1. lithium hydride [I4/mmm], point defect Mn_Li, under -1% of biaxial strain in the (001) plane, 1 in 27: HSE calculated gap between filled and empty levels 2.261 eV
2. ordered WS0.5Se1.5 [P3m1], neutral point defect Se_W (next to 3 S and 3 Se), 24-atom cell: r²SCAN0 calculated gap between filled and empty levels 1.191 eV
3. löllingite (iron diarsenide): LDA calculated gap between filled and empty levels 0.180 eV
4. Cu2O [Pn-3m], Co substituting for Cu, 1 in 16: PBE+U calculated gap between filled and empty levels 0.124 eV
5. InGa2As3 [Cm]: SCAN calculated gap between filled and empty levels 0.046 eV
6. ordered SnS1.5Se0.5 [P3m1], point defect F_S (site 6 of 6), 1 in 18: PBE+D3(BJ) calculated gap between filled and empty levels 0.000 eV
7. ordered Ta0.5Nb0.5P [Pc], neutral point defect Ta_Nb, 32-atom cell: r²SCAN+D3(BJ)-ATM calculated gap between filled and empty levels 0.000 eV
8. chromium silicon telluride [R-3], neutral point defect Si_i, 30-atom cell: LDA calculated gap between filled and empty levels 0.000 eV
9. Hg4Te3S [P-43m], As substituting for Te, 1 in 12: GGA-PBEsol calculated gap between filled and empty levels 0.000 eV
10. ordered Sn0.25Ge0.375Si0.375 [Cm], point defect As_Sn (next to 2 Ge, 1 Si and 1 Sn), 12.5% As: GGA-PBEsol calculated gap between filled and empty levels 0.000 eV
11. ordered Ba0.75Sr0.25Si2 [R32], neutral point defect Ba_i, 24-atom cell: PBE+D3(BJ) calculated gap between filled and empty levels 0.000 eV
12. rutile nickel fluoride, point defect Se_F, under -0.8% of biaxial strain in the (001) plane, 1 in 16: PBE0 calculated gap between filled and empty levels 2.505 eV, net spin moment of the cell 1 μB, largest spin moment on one atom 1.754 μB
13. ordered Cd0.5Hg0.5S0.75Se0.25 [R3m]: PW91 calculated gap between filled and empty levels 0.000 eV
14. ordered GaTe0.25Se0.375S0.375 [P3m1], point defect Fe_Ga (site 2 of 8), 1 in 24: LDA (remark: doubtful: the moment doesn't fit the electron count, so bands are partly filled on this k-mesh) calculated gap between filled and empty levels 0.000 eV
15. ordered W0.5Mo0.5Se0.5Te1.5 [P3m1], point defect Cl_Se, 1 in 4: optB88-vdW calculated gap between filled and empty levels 0.000 eV
16. CdHg2Zn3Te6 [P3m1], Al substituting for Zn (site 3 of 3), 1 in 9: LDA calculated gap between filled and empty levels 0.000 eV
17. hafnium pentatelluride [Cmcm], neutral point defect V_Hf, 36-atom cell: HSE (remark: doubtful: the step to a band edge, which was taken from another method's bands, may not hold here) calculated gap between filled and empty levels 0.000 eV
18. Ga2AlP2Sb [P3m1], point defect N_P (next to 1 Al and 3 Ga), 1 in 8: r²SCAN calculated gap between filled and empty levels 0.000 eV
19. GaAl5P6 [C222], neutral Al-on-P antisite (next to 3 Al and 1 Ga), 24-atom cell: GGA-PBE (remark: doubtful: the moment doesn't fit the electron count, so bands are partly filled on this k-mesh) calculated gap between filled and empty levels 0.000 eV
20. ordered Sn0.375Si0.125Ge0.5 [Cm], point defect Al_Sn (site 1 of 3), 1 in 12: vdW-DF-cx calculated gap between filled and empty levels 0.000 eV
21. Sn3Si4Ge7 [Cm]: GGA-PBEsol calculated gap between filled and empty levels 0.020 eV
22. ordered Ge0.125Si0.875 [Pm], point defect Ga_Si (site 7 of 7), 1 in 28: GGA-PBE calculated gap between filled and empty levels 0.000 eV
23. ReSTe [I-4m2], neutral point defect V_Te, 24-atom cell: HSEsol calculated gap between filled and empty levels 0.000 eV
24. niobium phosphide [I41md]: WC (remark: doubtful) calculated gap between filled and empty levels 0.069 eV
25. ordered InP0.2As0.8 [Cm], point defect Sn_In (site 2 of 5), 1 in 15: PBEsol+D3 calculated gap between filled and empty levels 0.000 eV
26. Au2Pb [I41/amd], under -0.8% of biaxial strain in the (001) plane: LDA (VWN) calculated gap between filled and empty levels 0.000 eV
27. platinum(II) iodide [P-1], point defect Au_Pt, 1 in 12: HSE calculated gap between filled and empty levels 0.529 eV, largest spin moment on one atom 0.192 μB
28. Bi3As5 [R3m], Ge substituting for As (next to 3 Bi), 10% Ge: GGA-PBE calculated gap between filled and empty levels 0.000 eV
29. ordered Al1.5Ga0.5O3 [R3], point defect Mo_Al (site 3 of 3), 1 in 12: PBE0@PBE calculated gap between filled and empty levels 3.800 eV, net spin moment of the cell 3 μB, largest spin moment on one atom 2.356 μB
30. Hg2Zn3S2Se3 [Cm], Ga substituting for Hg (next to 3 S and 1 Se), 1 in 6: GGA-PBEsol (remark: doubtful: the moment doesn't fit the electron count, so bands are partly filled on this k-mesh) calculated gap between filled and empty levels 0.000 eV
31. Al6PAs4Sb [P3m1], neutral As vacancy (site 3 of 4), 48-atom cell: LAK (remark: doubtful: the moment doesn't fit the electron count, so bands are partly filled on this k-mesh) calculated gap between filled and empty levels 0.000 eV
32. In4P2AsSb [Amm2], neutral In vacancy (next to 2 As and 2 P), 32-atom cell: GGA-PBE calculated gap between filled and empty levels 0.000 eV